First-principles data

According to r²SCAN ΔSCF on r²SCAN+rVV10 geometries, a surface Co atom (bonded to 12 Co; 1.9 Å below the surface's top heavy atom; one of 16 alike) of clean (0001) surface of cobalt (remark: its calibration, in a metal, may not carry over; about the mean of a spin-split line) has an EB(Co 2p3/2) (EF = 0, calibrated to one experimental line) of 778.47 eV.